DFT results

compound; symmetry; system; theory; remark; result
the reaction CHNH2* → CNH2* + H* on Hf/N-terminated HfN(100); -; -; r2SCAN+rVV10//rev-vdW-DF2; "not checked against measurements; the program warned about an electronic state"; reaction energy for separately adsorbed reactants and products 0.35 eV
solid C20H28N8Si (SMILES Cc1cc(C)n([Si](n2nc(C)cc2C)(n2nc(C)cc2C)n2nc(C)cc2C)n1); -; molecular crystal, space group P-1, 4 formula units per primitive cell; rev-vdW-DF2; -; "mean Si-N bond length 1.744 Å; smallest intermolecular N–H separation 2.48 Å; smallest intermolecular C–H separation 2.69 Å; min. intermol. H-H dist. 2.16 Å"
CN adsorbed on the Al-terminated θ-CuAl₂(001) surface; -; -; rev-vdW-DF2; the surface itself rearranges; "nearest surface Al distance from adsorbate C 2.02 Å; nearest surface Al distance from adsorbate N 1.94 Å; length of the C–N bond in the adsorbed state 1.18 Å"
the reaction Cu(hfac)* → Cu(CF3C(O)CC(CF3)O)* + H* on Cu(111); -; hfac: hexafluoroacetylacetonate; rev-vdW-DF2; this method missed its lab check; barrier height from the adsorbed reactant to the transition state 2.49 eV
bare non-crystalline Al₂O₃; -; "O atom (bonded to 2 H, and to Al of the surface; donating an H bond to O) of intact adsorbed H2O, coverage 0.90 per nm²"; r2SCAN on r2SCAN+rVV10 geometries; "one small patch, and a learned potential made the glass; at best metastable, as a reacted form is lower"; "Bader atomic charge q(O) in the electronic ground state -1.42 e; atoms-in-molecules (AIM) charge on O with the core vacancy present and its charge counted -0.91 e; adsorbate Bader electron gain in the core-hole state (overstates charge transfer) 0.18"
methylated amorphous SiO2 (a model of SiOCH), with 2.8 Si-CH3 and 1.4 OH per nm²; -; reaction O-H* + SiMe3(NMe2) → O-SiMe3* + HNMe2 (SiMe3(NMe2) = (dimethylamino)trimethylsilane), 1.45 nm² cell, gas at 10 Pa; transition-state theory on r2SCAN+rVV10; "this method missed its lab check on sticking probabilities; one patch of a glass that a learned potential made; the slab may have a lower form"; "activation energy for reaction out of the adsorbed state from the Arrhenius equation at 250 °C 0.62 eV; base-10 logarithm of the Arrhenius A factor for reaction from the adsorbed precursor state in s⁻¹ at 250 °C 11.9; log10(k/s⁻¹) from the adsorbed state at 250 °C 6.0; log10(k_−1/s⁻¹) for the reverse step at 250 °C -0.4; base-10 logarithm of the reactive sticking coefficient, 250 °C -5.1"
beta-Si₃N₄; #176; Liᵢ defect, charge +1, no free-carrier scattering, 1e20 defects/cm³, averaged over directions; PBEsol (partly with r2SCAN force constants) + T-matrix and Boltzmann transport; "the same calculation in r2SCAN missed its lab check on dopants that give free carriers; the defect's scattering is probably a little low; this method makes the pure crystal's conductivity far too high; rough, as an atom is too loosely held to be harmonic"; lattice thermal conductivity κL at 300 K with the defect modeled as a massless force-constant perturbation 142 W/(m·K)
PF₃-covered Ru(0001); -; 1.02 nm² cell; rev-vdW-DF2; -; "work function of the adsorbate-covered surface at 1.0 per nm² 5.47 eV; adsorbate Bader charge, averaged over the adlayer, at 1.0 adsorbates/nm² -0.08 e; work function of the adsorbate-covered surface at 2.0 per nm² 5.59 eV; adsorbate Bader charge, averaged over the adlayer, at 2.0 adsorbates/nm² -0.07 e; work function of the adsorbate-covered surface at 2.9 per nm² 5.68 eV; adsorbate Bader charge, averaged over the adlayer, at 2.9 adsorbates/nm² -0.06 e"
polar orthorhombic (Pca21) ZrO2 with Sb on 18.8% of the cation sites and compensating vacancies on 4.69% of the O sites; -; stress-free, one quasi-random Zr26Sb6O61 cell; LDA; "not checked against measurements; uncertain, as one strain is very soft"; "Hill average of the bulk modulus, KH 175 GPa; G_VRH 83 GPa"
Lu3Ru; Pnma; r2SCAN structure, axes c < a < b; HSE06; -; "(ρ₀λ)_a, constant mean free path 56.6 ×10⁻¹⁶ Ω m²; ρ₀λ product along b (constant mean free path approximation) 27.6 ×10⁻¹⁶ Ω m²; (ρ₀λ)_c, constant mean free path 48.7 ×10⁻¹⁶ Ω m²; constant-mean-free-path ρλ (harmonic mean over the three principal axes) 40.3 ×10⁻¹⁶ Ω m²"
Si(001)-(2×1) surface terminated with hydrogen except at the reaction site; -; band of the umbrella of SiH3 bonded to Ge (one mode per cell) at the reacting site after the step SiH3CH3(g) → SiH3* + CH3* (at the two atoms of one dimer (bare Ge and bare Ge)), 2.4 nm² cell; PBEsol; the product may have lower forms; harm. freq. 801 cm⁻¹
amorphous indium gallium zinc oxide with an atomic ratio of In:Ga:Zn = 1:3:2; -; "O atom (bonded to 3 Ga; 2.85 Å from the defect) at an O vacancy (charge +2; the missing O was bonded to 1 In and 3 Ga; nearest metals Ga at 2.2 Å, In at 2.3 Å, Ga at 2.5 Å, Ga at 2.6 Å and Ga at 3.0 Å)"; r2SCAN; "such values missed their lab check; a learned potential made the glass"; "oxygen-17 quadrupolar coupling C_Q 6.12 MHz; EFG asymmetry parameter η 0.29"
gaseous NiFCl; -; name: chlorofluoronickel; binary-encounter-Bethe (BEB) theory on Hartree-Fock orbitals with an ωB97M-V threshold; "not checked against measurements; Hartree-Fock's electronic state may differ from DFT's"; "electron-impact total ionization cross section (TICS) at 100 eV 6.58 Å²; electron-impact total ionization cross section (TICS) at 200 eV 5.74 Å²; electron-impact total ionization cross section (TICS) at 500 eV 3.75 Å²; electron-impact total ionization cross section (TICS) at 1000 eV 2.40 Å²"
amorphous InGaZnO4 of low density (5.24 g/cm³); -; "Zn atom (bonded to 5 O; 3.39 Å from the defect) at interstitial H (charge -1; as H on metal; nearest metals In at 1.8 Å, In at 2.8 Å, Ga at 3.0 Å, Zn at 3.2 Å and In at 3.3 Å)"; r2SCAN; "not checked against measurements; a learned potential made the glass; usually not the lowest form at this charge; includes a lasting rearrangement of the glass; without the cell's charged background, about 0.2 eV higher per unit of positive charge; with the core hole its sign may differ"; "initial-state Zn 1s core-level binding energy shift relative to the Zn average in the defect-free film -0.43 eV; initial-state Zn 1s core-level binding energy shift relative to the same atom in the defect-free structure -0.10 eV"
CHNH₂* → CHNH* + H* on the Al-terminated Al₃Ti(110) surface; -; -; optB88-vdW//rev-vdW-DF2; not checked against measurements; reaction energy for separately adsorbed reactants and products -0.32 eV
SiClN(CH₃)₂ adsorbate on NiSi₂(111), Si-terminated; -; -; rev-vdW-DF2; -; "net adsorbate charge (Bader partitioning of the electron density) -0.27 e; adsorbate-induced work function change, one adsorbate per 1.15 nm² -0.45 eV; highest unscaled harmonic adsorbate frequency ω_max 3024 cm⁻¹"